First-principles data

compound; case; method; remark; segregation energy from the film's middle (negative if favorable) [eV per Al]
vacuum-separated ZrO2 (111) slab containing 6 cation planes and constructed from the non-centrosymmetric orthorhombic structure (space group Pca2_1); c polar, 92 Å² 1×2 cell, 2 × (OH⁻ on the P+ surface, H⁺ on the P− surface), 2 Al replacing Zr in the outermost cation layer at P−, 1 oxygen vacancy per cell; one-shot HSE06 on r2SCAN+rVV10 orbitals and geometries; "the same calculation in r2SCAN+rVV10 missed its lab check; includes a lasting rearrangement of the host"; -1.111